DFT results

A hydrogen interstitial defect in orthorhombic BaAg2SiSe4 (Ama2) was studied in the study of a defect (r²SCAN+rVV10, against HSE06's band edges), where its defect formation enthalpy at mid-gap EF under the growth conditions most favourable to the defect equals 0.84 eV. Within r²SCAN, hexagonal AuInO2 (P63/mmc) is found to have a total magnetic moment per atom of 0.00 μB per atom. Within r²SCAN+D4, orthorhombic FrUO3F (Imma) is found to have a formation energy of -3.16 eV atom⁻¹. Within r²SCAN+rVV10, (H3O)2SnCl6·8H2O (P21/c) is found to have a shear modulus μ of 8 GPa and a Young's modulus of 20 GPa. Within r²SCAN+rVV10, monoclinic potassium carbodiimide (C2/m) is found to have a density ρ of 2.24 g/cc, a formation energy with respect to competing phases of -167 meV/atom and a cohesive energy of 4.46 eV atom⁻¹. Within r²SCAN+rVV10, SbAs3O6 (P212121) is found to have a Debye velocity vD of 2.21 km/s, a highest acoustic velocity v_max over all propagation directions of 5.06 km/s, a speed of the slowest acoustic mode in its slowest direction of 1.58 km/s, a Zac (polycrystalline) of 16.4 MRayl and a Cahill–Watson–Pohl κL,min at T = 300 K of 0.66 W m-1 K-1. Within r²SCAN, hexagonal La3SnN (P63/mmc) is found to have a volume of 26.8 Å³/atom. Within r²SCAN+rVV10, cubic ordered Mg0.5Hg0.5In2Se4 (F-43m) is found to have a density ρ of 5.98 g/cc, a formation energy with respect to competing phases of 8 meV/atom and a cohesive energy of 3.22 eV atom⁻¹. Within r²SCAN+U, a neutral oxygen monovacancy in orthorhombic Ba2CoSbO6 (Amm2) is found to have a total magnetic moment difference (cell with one vacancy minus perfect cell) of 2 Bohr magnetons. A (31-1) slab of monoclinic barium bismuth oxide (C2/m) was studied in r²SCAN+rVV10, where its E_surf equals 0.81 J/m². Within r²SCAN+U, trigonal La2WO6 (P-3) is found to have a formation energy with respect to competing phases of -46 meV/atom. Within r²SCAN, Be3Al4O9 (P-1) is found to have a volume of 8.2 Å³/atom. Within r²SCAN, triclinic KTl3Cr2V2Cl10F2 (P1) is found to have a largest site-resolved magnetic moment of 3.02 Bohr magnetons, a magnetic polarization J of 0.00 T and an energy change from FM to the most stable non-FM ordering of -88 meV per magnetic atom. tetragonal strontium ferrate(VI) (I41/a) (element: O, face: (0 0 1)) was studied in r²SCAN, where its E_f(V_O) at the surface equals 0.87 eV. Within r²SCAN, a (101) slab of orthorhombic LuCoGa (Pnma) is found to have an E_surf of 1.31 J/m². cubic Zr6Pd16In7 (Fm-3m) was studied in r²SCAN, where its B0 equals 138 GPa. tetragonal Hf5RhGa2 (I4/mcm) was studied in r²SCAN, where its B0 equals 125 GPa. Within r²SCAN, trigonal YZn2AuO4 (P-3m1) is found to have a B0 of 134 GPa. The (210) surface of AcCoSi (P213) (no spin) was studied in r²SCAN, where its work function equals 3.21 eV. rhombohedral CuCoAl2O6 (R3) was studied in r²SCAN+U, where its total magnetic moment per atom equals 0.00 μB per atom. tetragonal Fe3Co3B2Sb (P42/mcm) was studied in GGA-PBEsol, where its density ρ equals 8.13 g/cc, its formation energy with respect to competing phases equals 118 meV/atom and its N(EF) equals 0.80 per eV per atom. Within r²SCAN+rVV10, the (01-12) surface of AuAlS2 (R-3m) is found to have an ionization potential (IP) of 6.28 eV. A (120) slab of orthorhombic Th4Ge3Bi (Pmmm) was studied in r²SCAN+rVV10, where its work function equals 3.74 eV. Within PBE0, orthorhombic MgNiTa4O12 (Cmmm) is found to have a total magnetic moment per atom of 0.00 μB per atom. Within r²SCAN, monoclinic Ba7Ir2O13 (C2) is found to have a total magnetic moment per atom of 0.00 μB per atom. A (100) slab of cubic La3AlBr3 (Pm-3m) was studied in r²SCAN (remark: on the La2AlBr side of (100), nearest to Al and La), where its r2SCAN dissociative adsorption energy of H2 (adjacent fragments) equals -0.24 eV. orthorhombic ZnPt3O6 (Cmmm) was studied in r²SCAN, where its formation energy equals -0.85 eV atom⁻¹. Within r²SCAN, trigonal Hf8Cd2Al2N5 (P-3m1) is found to have a density ρ of 11.14 g/cc, a formation energy with respect to competing phases of 106 meV/atom, a cohesive energy of 6.11 eV atom⁻¹ and a N(EF) of 0.37 per eV per atom. orthorhombic InGaO3 (Pna21) was studied in DFT-LDA, where its density ρ equals 7.50 g/cc and its formation energy with respect to competing phases equals 44 meV/atom. Within r²SCAN with spin-orbit coupling, tetragonal ordered Hg0.5Zn0.5SiAs2 (I-4) is found to have a valence-band-edge valley splitting calculated with r²SCAN of 0.000 meV. rhombohedral Ti3H (R3m) was studied in r²SCAN, where its shear modulus μ equals 50 GPa and its Young's modulus equals 131 GPa. tetragonal Ta19Nb4Bi2 (P4/mmm) was studied in r²SCAN, where its total magnetic moment per atom equals 0.00 μB per atom.